According to DFT-r2SCAN, Ge-substituted Pca2₁ Hf$_{0.5}$Zr$_{0.5}$O$_2$, 6.25% of cation sites (stress-free boundary conditions, one quasirandom Hf$_{15}$Zr$_{15}$Ge$_2$O$_{64}$ simulation cell, whole-cell polarization switching that swaps polar and spacer layers) (remark: not checked against measurements) has an energy of the reversed state relative to the start, with the dopants left in place of 0.0 meV per formula unit and a spontaneous polarization (half the charge switched along c) of 41.4 μC/cm².

At the harmonic transition-state theory on optB88-vdW//rev-vdW-DF2 level, the splitting of SiClCH3* into CH3* and SiCl* on the silicon-terminated (021) face of ZrSi2 (c the shortest axis, b the longest) (remark: the same calculation in rev-vdW-DF2 missed its lab check on barriers) shows a log10 of the forward rate constant in s⁻¹ (200 °C) of -2.3, a log10 of the forward rate constant in s⁻¹ (300 °C) of 0.3, a log10 of the forward rate constant in s⁻¹ (400 °C) of 2.1 and a log10 of the backward rate constant in s⁻¹ (300 °C, per site at unit coverages) of -3.7.

According to HISS, In-site Au (Au$_{\mathrm{In}}$) in zincblende InP (spin-polarized, total moment 1 μB at charge state -1 and 0 μB at charge state -2) has a mass-weighted displacement ΔQ between the charge states (-1/-2) of 2.53 amu^½ Å and a largest displacement of an atom between the charge states (-1/-2) of 0.07 Å.

According to optB88-vdW//rev-vdW-DF2, loss of one Cl atom from adsorbed SiH$_3$Cl to the surface, forming SiH$_3$* and Cl*, on Si-terminated Mo$_5$Si$_3$(110) (remark: not checked against measurements) has a reaction energy (each species adsorbed separately) of -0.94 eV.

At the PBE0-D3(BJ)/SMD//B3LYP-D4 level, the aqueous cleavage of the Si-O bond of Si(OH)2F-OSiH3 (a cluster model of SiO2) by acid hydrolysis with H3O⁺ (6 further explicit waters, etchant at 1 mol/L, associative path) (remark: this method missed its lab check; probably too high, as the hydronium must stay beside the bond) shows a Gibbs energy barrier at 25 °C (largest rise from the reactants or any minimum reached first) of 66.2 kJ/mol and a log10 of the Eyring rate per bond in s⁻¹ (25 °C, 1 mol/L of etchant) of 1.2.

According to ωB97M-V//r²SCAN+rVV10, the reaction O-H* + O-SiH2(NHtBu)* → (O)2SiH2* + tBuNH2 (later ligand exchange; following O-H* + SiH2(NHtBu)2 → O-SiH2(NHtBu)* + tBuNH2; the grafted Si is bonded to one O of the surface) on amorphous InGaZnO$_4$ surface bearing 6.9 OH groups per nm² (surface cell area 1.16 nm²) (remark: r2SCAN+rVV10 missed its lab check on barriers; may be largely strain; one patch of a glass that a learned potential made; other bonds change too; the saddle covers only part of the step) has an overall barrier (largest rise from any state to a later one, desorption included) of 1.30 eV.

At the DFT-r2SCAN level, an O atom (bonded to 3 Ga; 2.70 Å from the defect) at interstitial H (charge -1; as a hydroxyl; nearest metals Ga at 2.4 Å, Ga at 2.7 Å, Ga at 2.8 Å, Ga at 2.9 Å and Ga at 3.1 Å) in amorphous Ga2O3 (remark: not checked against measurements; a learned potential made the glass; metals trap two of the electrons, and in HSE06 such forms are almost never as stable as charge +1; without the cell's charged background, about 0.2 eV higher per unit of positive charge; with the core hole its sign may differ) shows an initial-state O 1s binding-energy shift (relative to its element's mean in the defect-free film) of 0.23 eV and an initial-state O 1s binding-energy shift (relative to the same atom without the defect) of -0.07 eV.

At the DFT-r2SCAN level, a Zn atom (bonded to 4 O; 3.21 Å from the defect) at an O vacancy holding two H (charge +2; as one H on metal and a hydroxyl; the missing O was bonded to 2 In and 1 Ga; nearest metals Ga at 1.7 Å, In at 2.1 Å, Zn at 3.2 Å, In at 3.3 Å and Zn at 3.4 Å) in a-InGaZnO (In:Ga:Zn = 5:1:6) (remark: not checked against measurements; a learned potential made the glass; without the cell's charged background, about 0.2 eV higher per unit of positive charge; with the core hole its sign may differ) shows an initial-state Zn 1s binding-energy shift (relative to its element's mean in the defect-free film) of 0.09 eV and an initial-state Zn 1s binding-energy shift (relative to the same atom without the defect) of 0.10 eV.

According to RPBE, an adsorbed Cr monomer on clean θ-TaN(0001) (Ta-terminated) (remark: the same calculation in r2SCAN+rVV10 missed its lab check on barriers) has a hopping diffusion barrier in the easiest direction of 0.102 eV.

At the DFT (LDA) level, t-phase HfO$_2$ (space group P42/nmc) with 6.25 cation% Si (polar-phase (001) in-plane lattice, ε$_∥$ = +1%, this phase in its lowest-energy epitaxial orientation, single quasirandom Hf$_{30}$Si$_2$O$_{64}$ supercell) (remark: the same calculation in r2SCAN+rVV10 missed its lab check; the tetragonal cell is distorted, and is tetragonal only on average) shows a mean static permittivity (at fixed strain) of 25.6, a static permittivity normal to the film (at fixed strain, with its fourfold axis in the film's plane) of 28.7, a lowest principal static permittivity (at fixed strain) of 18.7, a middle principal static permittivity (at fixed strain) of 26.7 and a highest principal static permittivity (at fixed strain) of 31.5.

According to DFT-PBEsol, t-phase ZrO$_2$ (space group P42/nmc) with 12.5 cation% Ce (polar-phase (111) in-plane lattice, ε$_∥$ = -2%, this phase in its lowest-energy epitaxial orientation, single quasirandom Zr$_{28}$Ce$_4$O$_{64}$ supercell) (remark: not checked against measurements) has a mean optical permittivity of 5.89.

According to rev-vdW-DF2, the loss of one H atom from adsorbed CH$_3$C(C)CHC(CH)CH$_3$ to the Ru(10$\bar{1}$5) surface, leaving CH$_3$C(CH)CHC(C)CH$_2$* and H* (remark: not checked against measurements) has a reaction energy (each species adsorbed separately) of -0.34 eV.